First-principles data

PBE0 gives orthorhombic thulium orthoborate [Cmcm] (remark: 4f levels left out) an E_g (PBE0) of 8.18 eV.